First-principles data

* 3C-SiC, P–vacancy complex (P(Si)–V(Si)), 3C polytype, charge 0, spin 3/2, about Cs symmetry, nucleus: C with 3 Si at 1.83 to 1.84 Å, 3.38 Å from the atom with the most spin, mean of 2 alike: PBEsol on HSE06 geometries isotropic ¹³C hyperfine coupling constant 35.4 MHz, anisotropic ¹³C HFC A_aniso (A∥ = A_iso + 2A_aniso) 16.5 MHz, spin density integrated over the atom's Voronoi cell 0.584 electrons
* C (space group Fd-3m), As on C's site next to N on C's site, charge +1, spin 1/2, about Cs symmetry, nucleus: C with 4 C at 1.53 to 1.54 Å, 3.71 Å from the atom with the most spin, mean of 2 alike: PBEsol on HSE06 geometries isotropic ¹³C hyperfine coupling constant 14.2 MHz, anisotropic ¹³C HFC A_aniso (A∥ = A_iso + 2A_aniso) 1.28 MHz, spin density integrated over the atom's Voronoi cell 0.011 electrons